Computed values

At the r²SCAN level, intermetallic Mn3FeAl6 [Amm2, no. 38] (remark: doubtful: it relaxed to a cell whose proportions differ from the given one's by over 8%) shows a volume per atom of 13.7 Å³ per atom.
According to HSE, CdSiPAs [I212121] (on the lattice of MgSiPAs) has a theoretical band gap of 1.69 eV.